| compound | symmetry | method | E_form [eV atom⁻¹] |
|---|---|---|---|
| LiCaSb | F-43m, #216 | DFT (r2SCAN) | -0.94 |
| ZnMn23F48 | P1, #1 | r2SCAN+U | -2.94 |
| Rh2Sb | Pnma, #62 | r2SCAN+rVV10 | -0.37 |
| SrIr2P2 | P3221, #154 | DFT (r2SCAN) | -1.04 |